Calculated properties

Formula & Case & Theory & Remark & Solution energy (taking up fluorite CeO2 and giving off monoclinic HfO2) [eV per Ce] & Dopant-induced shift in the vacuum-level step ΔE$_{vac}$ (dopant side minus far side) [eV] \\
\hline
vacuum-separated HfO$_2$ ($\bar{1}$11) slab containing 6 cation layers and constructed from the monoclinic structure (space group P21/c) & bare, doped with 1 Ce for Hf per 44 Å² cell, dopants in the outermost cation layer & r2SCAN on r2SCAN+rVV10 geometries & not checked against measurements & -0.207 & -0.50 \\